formula  space group  system  functional  remark  result
MnGaB  Cmmm  (110)-oriented surface, t$_{film}$ = 11.1 Å  optB88-vdW  -  DOS within ~0.2 eV of E$_{F}$ 0.496 states/eV per atom; spin polarization around the Fermi energy -2.97 %; largest atomic spin magnetic moment 2.772 μ_B
Fe$_{5}$Al$_{4}$Si  P4/mmm  -  PBEsol+SOC  -  DOS within ~0.2 eV of E$_{F}$ 1.010 states/eV per atom; largest atomic spin magnetic moment 0.756 μ_B; magnitude of the largest atomic orbital magnetic moment 0.041 μ_B
HfNb$_{3}$C$_{2}$N$_{2}$  Cm  -  OFR2  -  DOS within ~0.2 eV of E$_{F}$ 0.383 states/eV per atom
MgHf2In3  P4/mmm  (110) surface, 8.8 Å film  vdW-DF3-opt1  -  DOS within ~0.2 eV of E$_{F}$ 0.723 states/eV per atom
AuF$_{2}$ (gold difluoride)  Cmce  2D form, 1L nanosheet  HSE06+D3(BJ)  -  DOS within ~0.2 eV of E$_{F}$ 0.434 states/eV per atom
ZrTiGe  I4/mmm  -  r²SCAN  -  DOS within ~0.2 eV of E$_{F}$ 0.941 states/eV per atom
LaRuGe3  I4mm  (100) surface, 4.4 Å film  r2SCAN+SOC  -  DOS within ~0.2 eV of E$_{F}$ 0.511 states/eV per atom
Hf2S  P63/mmc  -  TASK  -  DOS within ~0.2 eV of E$_{F}$ 0.333 states/eV per atom
La2CoPtGe4  Amm2  (010) surface, 4.3 Å film  r²SCAN  -  DOS within ~0.2 eV of E$_{F}$ 0.563 states/eV per atom
V$_{3}$Ru$_{2}$  P4/mmm  (110)-oriented surface, t$_{film}$ = 6.3 Å  r2SCAN+rVV10  doubtful  DOS within ~0.2 eV of E$_{F}$ 1.012 states/eV per atom
Ba2ScO4  I4/mmm  (001) surface, 13.2 Å film  AM05  -  DOS within ~0.2 eV of E$_{F}$ 1.236 states/eV per atom
Sc3HfPd4  R-3m  (11-20) surface, 11.6 Å film  r²SCAN  -  DOS within ~0.2 eV of E$_{F}$ 0.687 states/eV per atom
V3Rh2Pt  P4/mmm  -  r²SCAN  -  DOS within ~0.2 eV of E$_{F}$ 0.966 states/eV per atom
NbPtGe  P-6m2  -  PBEsol  -  DOS within ~0.2 eV of E$_{F}$ 0.714 states/eV per atom; Fermi velocity averaged over the Fermi surface 3.608 10⁵ m/s; G$_{H}$ 68.56 GPa; E$_{VRH}$ 185.7 GPa; C11 328.2 GPa; C12 226.3 GPa
TaW$_{2}$Mo  P4mm  (110)-oriented surface, t$_{film}$ = 4.5 Å  r²SCAN  -  DOS within ~0.2 eV of E$_{F}$ 1.162 states/eV per atom
Au$_{2}$SnSb  R3m  (11$\bar{2}$0)-oriented surface, t$_{film}$ = 8.3 Å  vdW-DF-cx  -  DOS within ~0.2 eV of E$_{F}$ 0.452 states/eV per atom
NiSn  P6$_{3}$/mmc  -  HSE06  -  DOS within ~0.2 eV of E$_{F}$ 0.402 states/eV per atom; Fermi velocity averaged over the Fermi surface 9.358 10⁵ m/s
Ta$_{3}$Nb$_{2}$C$_{5}$  Immm  (010)-oriented surface, t$_{film}$ = 8.9 Å  PBEsol  -  DOS within ~0.2 eV of E$_{F}$ 0.335 states/eV per atom
SrYO  C2/m  (110) surface, 7.8 Å film  HSE06  -  DOS within ~0.2 eV of E$_{F}$ 0.623 states/eV per atom
Nb$_{2}$AuC  R3m  -  BLYP  -  DOS within ~0.2 eV of E$_{F}$ 0.698 states/eV per atom; Fermi velocity averaged over the Fermi surface 3.713 10⁵ m/s
Zr$_{5}$Ru  C2/m  (100)-oriented surface, t$_{film}$ = 10.2 Å  PBEsol  -  DOS within ~0.2 eV of E$_{F}$ 1.354 states/eV per atom
HfNbMnCo  F$\bar{4}$3m  -  r2SCAN+rVV10  -  DOS within ~0.2 eV of E$_{F}$ 0.493 states/eV per atom; Fermi velocity averaged over the Fermi surface 3.687 10⁵ m/s; spin polarization around the Fermi energy 61.97 %; largest atomic spin magnetic moment 1.405 μ_B
Mo$_{2}$C (dimolybdenum carbide)  P$\bar{3}$1m  (10$\bar{1}$0)-oriented surface, t$_{film}$ = 9.0 Å  r2SCAN+SOC  -  DOS within ~0.2 eV of E$_{F}$ 0.778 states/eV per atom
Ir$_{2}$ZnAl  Fm$\bar{3}$m  (110)-oriented surface, t$_{film}$ = 10.6 Å  PBEsol  doubtful  DOS within ~0.2 eV of E$_{F}$ 0.523 states/eV per atom
NbCoP  P-62m  (10-10) surface, 20.8 Å film  r²SCAN  -  DOS within ~0.2 eV of E$_{F}$ 0.902 states/eV per atom
HfZrMoZn  P4mm  -  r²SCAN  -  DOS within ~0.2 eV of E$_{F}$ 0.858 states/eV per atom; Fermi velocity averaged over the Fermi surface 3.830 10⁵ m/s
NbMo  Fd$\bar{3}$m  (111)-oriented surface, t$_{film}$ = 11.1 Å  PBEsol  doubtful  DOS within ~0.2 eV of E$_{F}$ 0.824 states/eV per atom
La2CoMnO6  P21/c  (010) surface, 5.4 Å film  PBEsol  -  DOS within ~0.2 eV of E$_{F}$ 0.521 states/eV per atom; spin polarization around the Fermi energy -84.38 %; largest atomic spin magnetic moment 2.967 μ_B
Cu$_{2}$GeSeTe$_{2}$  Imm2  (100)-oriented surface, t$_{film}$ = 8.5 Å  TM  doubtful  DOS within ~0.2 eV of E$_{F}$ 0.375 states/eV per atom
Rh$_{4}$Pt$_{5}$  I4/mmm  -  r²SCAN  -  DOS within ~0.2 eV of E$_{F}$ 1.757 states/eV per atom
Ti$_{2}$CoGa  P4/mmm  -  r²SCAN  -  DOS within ~0.2 eV of E$_{F}$ 1.044 states/eV per atom; Fermi velocity averaged over the Fermi surface 1.971 10⁵ m/s
RhNiAl$_{2}$  Fm$\bar{3}$m  (110)-oriented surface, t$_{film}$ = 4.1 Å  HSE06  -  DOS within ~0.2 eV of E$_{F}$ 0.467 states/eV per atom